First-principles data

Within scalar-relativistic LDA, an isolated neutral Si–Br atom pair (lowest state found, E(AB) − E(A) − E(B)) (remark: not checked against measurements) is found to have an E_int at R = 0.2 Å of 9251.9 eV, an E_int at R = 0.25 Å of 5759.6 eV, an E_int at R = 0.3 Å of 3738.9 eV, an E_int at R = 0.35 Å of 2539.6 eV, an E_int at R = 0.4 Å of 1802.0 eV and an E_int at R = 0.45 Å of 1327.3 eV.
Within scalar-relativistic LDA, an isolated pair of neutral H and Li atoms (lowest electronic state found, relative to the separate atoms) (remark: not checked against measurements) is found to have an E_int at R = 1.2 Å of -1.798 eV.
an isolated neutral Cl–Ag atom pair (lowest state found, E(AB) − E(A) − E(B)) was studied in scalar-relativistic MP2 (remark: not checked against measurements), where its E_int at R = 0.7 Å equals 507.8 eV, its E_int at R = 0.8 Å equals 299.4 eV, its E_int at R = 0.9 Å equals 178.8 eV, its E_int at R = 1 Å equals 109.6 eV, its E_int at R = 1.1 Å equals 68.68 eV and its E_int at R = 1.2 Å equals 43.43 eV.
an isolated neutral C–In atom pair (lowest state found, E(AB) − E(A) − E(B)) was studied in scalar-relativistic Hartree-Fock (remark: not checked against measurements), where its E_int at R = 0.15 Å equals 9684.2 eV, its E_int at R = 0.2 Å equals 5685.5 eV, its E_int at R = 0.25 Å equals 3559.9 eV, its E_int at R = 0.3 Å equals 2332.8 eV, its E_int at R = 0.35 Å equals 1600.7 eV and its E_int at R = 0.4 Å equals 1146.2 eV.
an isolated neutral Se–Re atom pair (lowest state found, E(AB) − E(A) − E(B)) was studied in scalar-relativistic Hartree-Fock (remark: not checked against measurements), where its E_int at R = 0.8 Å equals 521.8 eV and its E_int at R = 0.9 Å equals 323.4 eV.
an isolated neutral He–Be atom pair (lowest state found, E(AB) − E(A) − E(B)) was studied in scalar-relativistic r2SCAN (remark: not checked against measurements), where its E_int at R = 2 Å equals 0.560 eV, its E_int at R = 2.2 Å equals 0.363 eV, its E_int at R = 2.4 Å equals 0.230 eV, its E_int at R = 2.6 Å equals 0.143 eV, its E_int at R = 2.8 Å equals 0.089 eV and its E_int at R = 3 Å equals 0.056 eV.
Within scalar-relativistic Hartree-Fock, an isolated neutral Pt–Au atom pair (lowest state found, E(AB) − E(A) − E(B)) (remark: not checked against measurements; lacks spin-orbit coupling, which matters here) is found to have an E_int at R = 1.2 Å of 141.4 eV, an E_int at R = 1.3 Å of 92.17 eV, an E_int at R = 1.4 Å of 61.20 eV, an E_int at R = 1.5 Å of 40.05 eV, an E_int at R = 1.6 Å of 26.11 eV and an E_int at R = 1.8 Å of 10.52 eV.
Within scalar-relativistic LDA, an isolated neutral Cl–Lu atom pair (lowest state found, E(AB) − E(A) − E(B)) (remark: not checked against measurements) is found to have an E_int at R = 0.3 Å of 7060.6 eV, an E_int at R = 0.35 Å of 4708.5 eV, an E_int at R = 0.4 Å of 3258.5 eV, an E_int at R = 0.45 Å of 2300.2 eV, an E_int at R = 0.5 Å of 1643.0 eV and an E_int at R = 0.6 Å of 888.3 eV.
Within scalar-relativistic ωB97M-V, an isolated neutral Sb–Te atom pair (lowest state found, E(AB) − E(A) − E(B)) (remark: not checked against measurements) is found to have an E_int at R = 0.8 Å of 765.7 eV, an E_int at R = 0.9 Å of 488.1 eV, an E_int at R = 1 Å of 310.3 eV, an E_int at R = 1.1 Å of 199.6 eV, an E_int at R = 1.2 Å of 130.8 eV and an E_int at R = 1.3 Å of 87.15 eV.
an isolated neutral K–W atom pair (lowest state found, E(AB) − E(A) − E(B)) was studied in scalar-relativistic ωB97M-V (remark: not checked against measurements), where its E_int at R = 0.7 Å equals 608.1 eV, its E_int at R = 0.8 Å equals 367.5 eV and its E_int at R = 0.9 Å equals 227.4 eV.
an isolated neutral I–Bi atom pair (lowest state found, E(AB) − E(A) − E(B)) was studied in scalar-relativistic PBE0 (remark: not checked against measurements), where its E_int at R = 0.9 Å equals 615.6 eV, its E_int at R = 1 Å equals 392.8 eV and its E_int at R = 1.1 Å equals 254.5 eV.
Within scalar-relativistic PBE0, an isolated pair of neutral Nb and Sn atoms (lowest electronic state found, relative to the separate atoms) (remark: not checked against measurements) is found to have an E_int at R = 2.4 Å of -1.486 eV.
an isolated neutral B–Pt atom pair (lowest state found, E(AB) − E(A) − E(B)) was studied in scalar-relativistic ωB97M-V (remark: not checked against measurements), where its E_int at R = 0.2 Å equals 6190.3 eV, its E_int at R = 0.25 Å equals 3799.8 eV, its E_int at R = 0.3 Å equals 2492.9 eV, its E_int at R = 0.35 Å equals 1690.8 eV, its E_int at R = 0.4 Å equals 1175.5 eV and its E_int at R = 0.45 Å equals 838.9 eV.
an isolated neutral Na–Hg atom pair (lowest state found, E(AB) − E(A) − E(B)) was studied in scalar-relativistic Hartree-Fock (remark: not checked against measurements), where its E_int at R = 1.2 Å equals 51.10 eV, its E_int at R = 1.3 Å equals 34.20 eV, its E_int at R = 1.4 Å equals 23.26 eV, its E_int at R = 1.5 Å equals 16.13 eV, its E_int at R = 1.6 Å equals 11.38 eV and its E_int at R = 1.8 Å equals 5.928 eV.
an isolated neutral Sb–Os atom pair (lowest state found, E(AB) − E(A) − E(B)) was studied in scalar-relativistic PBE0 (remark: not checked against measurements), where its E_int at R = 0.9 Å equals 479.0 eV and its E_int at R = 1 Å equals 303.7 eV.
an isolated neutral Mo–W atom pair (lowest state found, E(AB) − E(A) − E(B)) was studied in scalar-relativistic ωB97M-V (remark: not checked against measurements), where its E_int at R = 0.8 Å equals 617.1 eV, its E_int at R = 0.9 Å equals 362.9 eV and its E_int at R = 1 Å equals 214.4 eV.
an isolated neutral C–Ir atom pair (lowest state found, E(AB) − E(A) − E(B)) was studied in scalar-relativistic MP2 (remark: not checked against measurements; lacks spin-orbit coupling, which matters here; far from CCSD(T), as second order isn't enough), where its E_int at R = 1.4 Å equals -5.960 eV.
an isolated neutral Rb–Ir atom pair (lowest state found, E(AB) − E(A) − E(B)) was studied in scalar-relativistic Hartree-Fock (remark: not checked against measurements), where its E_int at R = 0.35 Å equals 9683.4 eV, its E_int at R = 0.4 Å equals 6668.5 eV, its E_int at R = 0.45 Å equals 4699.3 eV, its E_int at R = 0.5 Å equals 3335.2 eV, its E_int at R = 0.6 Å equals 1765.6 eV and its E_int at R = 0.7 Å equals 1016.2 eV.
Within scalar-relativistic Hartree-Fock, an isolated pair of neutral Sc and Cs atoms (lowest electronic state found, relative to the separate atoms) (remark: not checked against measurements) is found to have an E_int at R = 2 Å of 8.463 eV, an E_int at R = 2.2 Å of 5.043 eV, an E_int at R = 2.4 Å of 3.237 eV, an E_int at R = 2.6 Å of 2.171 eV, an E_int at R = 2.8 Å of 1.508 eV and an E_int at R = 3 Å of 1.061 eV.
an isolated neutral Na–Ni atom pair (lowest state found, E(AB) − E(A) − E(B)) was studied in scalar-relativistic CCSD(T) (remark: not checked against measurements), where its E_int at R = 0.45 Å equals 822.8 eV, its E_int at R = 0.5 Å equals 599.8 eV, its E_int at R = 0.6 Å equals 340.8 eV, its E_int at R = 0.7 Å equals 206.8 eV, its E_int at R = 0.8 Å equals 128.1 eV and its E_int at R = 0.9 Å equals 78.40 eV.
Within scalar-relativistic r2SCAN, an isolated neutral Li–Al atom pair (lowest state found, E(AB) − E(A) − E(B)) (remark: not checked against measurements) is found to have an E_int at R = 1.2 Å of 8.252 eV, an E_int at R = 1.3 Å of 6.080 eV, an E_int at R = 1.4 Å of 4.443 eV, an E_int at R = 1.5 Å of 3.180 eV, an E_int at R = 1.6 Å of 2.201 eV and an E_int at R = 1.8 Å of 0.882 eV.
Within scalar-relativistic ωB97M-V, an isolated pair of neutral Mo and I atoms (lowest electronic state found, relative to the separate atoms) (remark: not checked against measurements) is found to have an E_int at R = 0.8 Å of 636.4 eV, an E_int at R = 0.9 Å of 405.5 eV, an E_int at R = 1 Å of 267.3 eV, an E_int at R = 1.1 Å of 178.9 eV, an E_int at R = 1.2 Å of 120.6 eV and an E_int at R = 1.3 Å of 82.09 eV.
Within scalar-relativistic MP2, an isolated neutral Lu–Ir atom pair (lowest state found, E(AB) − E(A) − E(B)) (remark: not checked against measurements; lacks spin-orbit coupling, which matters here; far from CCSD(T), as second order isn't enough) is found to have an E_int at R = 1.6 Å of 5.137 eV, an E_int at R = 1.8 Å of -3.670 eV and an E_int at R = 2 Å of -6.235 eV.
an isolated pair of neutral Na and Cu atoms (lowest electronic state found, relative to the separate atoms) was studied in scalar-relativistic LDA (remark: not checked against measurements), where its E_int at R = 0.45 Å equals 849.4 eV, its E_int at R = 0.5 Å equals 621.0 eV, its E_int at R = 0.6 Å equals 353.8 eV, its E_int at R = 0.7 Å equals 214.3 eV, its E_int at R = 0.8 Å equals 131.9 eV and its E_int at R = 0.9 Å equals 79.35 eV.
Within scalar-relativistic ωB97M-V, an isolated neutral C–K atom pair (lowest state found, E(AB) − E(A) − E(B)) (remark: not checked against measurements) is found to have an E_int at R = 0.8 Å of 73.05 eV, an E_int at R = 0.9 Å of 43.49 eV, an E_int at R = 1 Å of 26.38 eV, an E_int at R = 1.1 Å of 16.49 eV, an E_int at R = 1.2 Å of 10.71 eV and an E_int at R = 1.3 Å of 7.211 eV.
an isolated neutral Al–W atom pair (lowest state found, E(AB) − E(A) − E(B)) was studied in scalar-relativistic PBE0 (remark: not checked against measurements; lacks spin-orbit coupling, which matters here), where its E_int at R = 1.5 Å equals 13.43 eV, its E_int at R = 1.6 Å equals 8.753 eV, its E_int at R = 1.8 Å equals 3.158 eV, its E_int at R = 2 Å equals 0.256 eV, its E_int at R = 2.2 Å equals -1.027 eV and its E_int at R = 2.4 Å equals -1.777 eV.
an isolated neutral K–Zn atom pair (lowest state found, E(AB) − E(A) − E(B)) was studied in scalar-relativistic PBE0 (remark: not checked against measurements), where its E_int at R = 0.5 Å equals 1087.7 eV, its E_int at R = 0.6 Å equals 578.4 eV, its E_int at R = 0.7 Å equals 327.5 eV, its E_int at R = 0.8 Å equals 199.9 eV, its E_int at R = 0.9 Å equals 129.0 eV and its E_int at R = 1 Å equals 85.73 eV.
Within scalar-relativistic r2SCAN, an isolated pair of neutral Li and Ba atoms (lowest electronic state found, relative to the separate atoms) (remark: not checked against measurements) is found to have an E_int at R = 2.4 Å of 0.439 eV, an E_int at R = 2.6 Å of 0.178 eV, an E_int at R = 2.8 Å of -0.076 eV and an E_int at R = 3 Å of -0.213 eV.
Within scalar-relativistic LDA, an isolated neutral Ni–Pb atom pair (lowest state found, E(AB) − E(A) − E(B)) (remark: not checked against measurements) is found to have an E_int at R = 0.35 Å of 8070.8 eV, an E_int at R = 0.4 Å of 5522.5 eV, an E_int at R = 0.45 Å of 3905.6 eV, an E_int at R = 0.5 Å of 2812.9 eV, an E_int at R = 0.6 Å of 1487.0 eV and an E_int at R = 0.7 Å of 826.3 eV.
Within scalar-relativistic LDA, a free pair of neutral chlorine atoms (lowest state found, E(AB) − E(A) − E(B)) (remark: not checked against measurements) is found to have an E_int at R = 1 Å of 74.51 eV, an E_int at R = 1.1 Å of 44.67 eV, an E_int at R = 1.2 Å of 25.76 eV, an E_int at R = 1.3 Å of 13.92 eV, an E_int at R = 1.4 Å of 6.555 eV and an E_int at R = 1.5 Å of 2.023 eV.
Within scalar-relativistic ωB97M-V, an isolated neutral C–Cs atom pair (lowest state found, E(AB) − E(A) − E(B)) (remark: not checked against measurements) is found to have an E_int at R = 0.15 Å of 10719.9 eV, an E_int at R = 0.2 Å of 6191.8 eV, an E_int at R = 0.25 Å of 3833.2 eV, an E_int at R = 0.3 Å of 2527.6 eV, an E_int at R = 0.35 Å of 1763.2 eV and an E_int at R = 0.4 Å of 1279.5 eV.
Within scalar-relativistic CCSD(T), an isolated neutral P–S atom pair (lowest state found, E(AB) − E(A) − E(B)) (remark: not checked against measurements) is found to have an E_int at R = 1.5 Å of 0.967 eV, an E_int at R = 1.6 Å of -1.805 eV and an E_int at R = 1.8 Å of -4.030 eV.